gaseous TiF4(py), name: tetrafluoro(pyridine)titanium / ωB97X-D3(BJ) / maximum F–Ti–N valence angle: 179 degrees
clean GaAs(001)-c(4×4)α, neutral Al atom on Ga's site, 1.28 nm² cell / r2SCAN+rVV10 / mean Al–host bond length with Al in the top atomic layer: 2.42 angstrom / mean Al–host bond distance with Al in the 3rd atomic layer: 2.48 angstrom / mean length of the Al atom's bonds to the host (in the fifth atomic layer): 2.45 Å / mean length of the Al atom's bonds to the host (in the seventh atomic layer): 2.45 Å / mean length of the Al atom's bonds to the host (in the ninth atomic layer): 2.45 Å